Calculated properties

When SnCuNaSe2 (P3m1, no. 156) is calculated with HSE, the heat of formation is -0.60 eV per atom.
When IrAlSi (C2/m) is calculated with r²SCAN, the magnetization M is 0.00 μB per atom.
We ran r²SCAN on AlZn2CuSe4 (I-4, no. 82) and found that its mass per unit volume is 5.03 g/cm³, its energy relative to the most stable decomposition products is 2 meV atom⁻¹ and its E_coh is 3.37 eV per atom.
When OsScLaKO6 (P1, no. 1) is calculated with r²SCAN, the magnetization M is 0.00 μB per atom.
We ran GGA-PBE on WAlO4 (C2/m, no. 12) and found that its magnetization M is 0.00 μB per atom.
When V2B2As (Cmmm, no. 65) is calculated with GGA-PBE, the V/N is 10.5 Å3/atom.
We ran r²SCAN on MnYGe (Pnma, no. 62) and found that its heat of formation is -0.70 eV per atom.
When Ni4MnLu (F-43m, no. 216) (transition: Curie) is calculated with PBE linear response, Monte Carlo, the TC (linear response) is 298 K.
When YLiS2 (R-3m, no. 166) is calculated with HSE, the calculated Eg is 2.89 eV.
We ran HSE on Ga5P6H3 (P1) and found that its calculated minimum direct band gap is 2.22 eV.
We ran HSE06+D3 on BaGeOTeS (P212121, no. 19) and found that its calculated minimum direct band gap is 3.01 eV, its mass per unit volume is 5.07 g/cm³ and its energy relative to the most stable decomposition products is -3 meV atom⁻¹.
When LiNbO3-type ScFeO3 (R3c, no. 161) is calculated with a switching path (energies and Berry phases in r2SCAN+U), the intrinsic ferroelectric switching field Esw is 36.6 MV/cm.